formula & space group & system & functional & remark & result & lab value \\
\hline
InAl2As2Sb & Cm & - & DFT (PBE) & - & atomic volume 27.5 A^3/atom & - \\
ilmenite-type MgSnO3 & R-3 & - & r2SCAN meta-GGA & - & G$_{H}$ 84.69 GPa; Young's modulus (Voigt–Reuss–Hill average) 216.0 GPa; elastic stiffness coefficient c$_{11}$ 307.6 GPa; elastic stiffness coefficient c$_{12}$ 129.0 GPa; elastic stiffness coefficient c$_{13}$ 84.82 GPa & - \\
CuTaO$_{3}$ & R-3c, rhombohedral & - & vdW-DF2 & - & atomic volume 11.9 A^3/atom & - \\
In$_{3}$ScO$_{6}$ & R3, rhombohedral & - & MACE-MPA-0 (machine-learned potential) & - & atomic volume 12.9 A^3/atom & - \\
orthorhombic SiSe2 & Ibam & - & GLLB-SC & - & calculated bandgap 3.26 eV & SiSe2 (phase not stated): band gap 2.4 eV \\
KY2CuS4 & Cmcm & +1% biaxial strain in the (001) plane & PET-OMAD-S+D3(BJ) (machine-learned potential) & - & energy relative to the unstrained structure 1.601 meV per atom; half-trace of the in-plane stress tensor (compression negative) 1.185 GPa & - \\
TiOHCl & Pmm2 & +0.8% biaxial strain in the (001) plane & DFT (PBEsol) & - & longest H–neighbour distance in the first coordination sphere 0.995 Å; ε$_{⊥}$ (normal to the (001) plane) -0.520 % & - \\
SnSi$_{5}$Ge$_{6}$ & Cm, monoclinic & uniaxially strained by +2.4% along [100], zero transverse strain & DFT (PBE) & - & mean nearest-neighbor separation 2.461 Å; minimum distance from Sn to its nearest neighbors 2.608 Å; longest Sn–neighbour distance in the first coordination sphere 2.682 Å & - \\
Pt3Te2 & - & sheet, +2% biaxial strain in its plane & revPBE & - & E$_{vac}$ − E$_{F}$ 3.98 eV & - \\
YAl2Si2 & P-3m1 & - & optB88-vdW & without LO-TO splitting & maximum zone-center phonon frequency (no LO-TO splitting) 369 cm⁻¹ & - \\
Sc$_{4}$CdAs$_{4}$S & R3m, rhombohedral & - & PET-OMat-S+D3(BJ) (machine-learned potential) & - & frequency of the lowest Γ-point optical mode (negative values denote imaginary frequencies) 12.89 cm⁻¹ & - \\
Mn$_{2}$SbPO$_{6}$ & Cmcm, orthorhombic & - & PBE+U & - & a-axis lattice constant 8.229 Å; unit-cell parameter b 12.47 Å; unit-cell edge length c 5.370 Å & - \\
SnSiO$_{4}$ & Cmmm, orthorhombic & - & DFT-LDA & - & frequency of the lowest Γ-point optical mode (negative values denote imaginary frequencies) 135.1 cm⁻¹ & - \\
PbTiN2 & R-3m & - & DFT (PBEsol) & - & atomic volume 12.8 A^3/atom & - \\
Al$_{4}$PAs$_{3}$ & Amm2, orthorhombic & +5.4% shear deformation between [001] and [010] & GFN1-xTB (tight binding) & without LO-TO splitting & maximum zone-center phonon frequency (no LO-TO splitting) 401 cm⁻¹ & - \\
ZrMoN$_{2}$ & P-3m1, trigonal & - & DFT-LDA & without LO-TO splitting & maximum zone-center phonon frequency (no LO-TO splitting) 591 cm⁻¹ & - \\
Bi$_{2}$InSb$_{3}$Se$_{9}$ & - & free-standing 2D crystal & DFT (PBEsol) & doubtful & EA 4.77 eV & - \\
CdCePd & P-62m & - & DFT-LDA & doubtful: it includes the strain energy of another functional's geometry & E$_{form}$ -0.52 eV/atom & - \\
ThCr2Si2-type PrCo2Si2 & I4/mmm & +1.6% biaxial strain in the (001) plane & DFT (PBE) & doubtful: the cells may be in different spin or electronic states, so their differences needn't come from the stated change & density of electronic states g(E) within roughly 0.2 eV on either side of the Fermi level 3.030 states/eV per atom; spin polarization ratio near the Fermi energy 66.10 %; highest spin magnetic moment among all atomic sites 1.826 μB; energy relative to the unstrained structure 56.57 meV per atom; half-trace of the in-plane stress tensor (compression negative) 4.919 GPa & - \\
KBaZrNbO$_{6}$ & F-43m, cubic & - & SevenNet-0 (machine-learned potential) & - & atomic volume 14.4 A^3/atom & - \\
LaSc$_{2}$S$_{4}$I & P4/mmm, tetragonal & uniaxially strained by -2% along [100] & DFT (PBEsol) & - & unit-cell edge length c 10.49 Å; ρ$_{calc}$ 3.388 g/cm^3; mean nearest-neighbor separation 2.575 Å; minimum distance from Sc to its nearest neighbors 2.464 Å; longest Sc–neighbour distance in the first coordination sphere 2.797 Å; average lateral strain 0.789 % & - \\
TaNb2P3 & Cm & Cm order with 50% unlike pairs & DFT (PBEsol) & - & ρ$_{calc}$ 8.193 g/cm^3; mean nearest-neighbor separation 2.515 Å; a-axis lattice constant 11.77 Å; unit-cell parameter b 3.317 Å; unit-cell edge length c 9.952 Å; conventional unit-cell parameter β 106.4 deg & - \\
Ni4As3Bi & Pmm2 & - & r2SCAN meta-GGA & doubtful: it includes the strain energy of another functional's geometry & E$_{form}$ -0.18 eV/atom & - \\
lithium zinc thiophosphate (LiZnPS$_{4}$) & I-4, tetragonal & biaxial ε$_{∥}$ = -3%, (001) plane & DFT (PBEsol) & - & frequency of the lowest Γ-point optical mode (negative values denote imaginary frequencies) 81.77 cm⁻¹; one-third of the trace of the high-frequency dielectric tensor 5.127; mean long-wavelength refractive index 2.264; Δn (n$_{e}$ − n$_{o}$) 0.051 & - \\
Fe$_{6}$GaSn & P4/mmm, tetragonal & under an applied pressure of 15 GPa & CHGNet 0.3.0 (machine-learned potential) & - & atomic volume 11.5 A^3/atom & - \\
VW2NbS8 & Pmm2 & +1.5% biaxial strain in the (010) plane & PBE+D3(BJ) & - & longest V–neighbour distance in the first coordination sphere 2.394 Å; ε$_{⊥}$ (normal to the (010) plane) -0.463 % & - \\
ZrTaWC3 & P-3m1 & -2.4% uniaxial strain along [1-100] & DFT (PBEsol) & - & density of electronic states g(E) within roughly 0.4 eV on either side of the Fermi level 0.323 states/eV per atom; energy relative to the unstrained structure 9.516 meV per atom; uniaxial stress (tension positive) -11.28 GPa & - \\
calcite-type VBO3 & R-3c & - & SCAN & - & highest spin magnetic moment among all atomic sites 1.897 μB & - \\
GeBrI & P3m1, trigonal & same cell size and shape as SnBrI & rev-vdW-DF2 & - & calculated bandgap 1.77 eV & - \\
Mg$_{2}$SnSe$_{6}$Te & - & free-standing 2D crystal & DFT (PBE) & - & ionization energy 5.60 eV & - \\
1T'-tantalum(IV) telluride & C2/m, monoclinic & - & r2SCAN meta-GGA & - & density of electronic states g(E) within roughly 0.2 eV on either side of the Fermi level 0.329 states/eV per atom & - \\
AgAlW2O8 (silver aluminum tungsten oxide) & #15 & - & DFT (PBEsol) & - & E$_{form}$ -2.12 eV/atom & - \\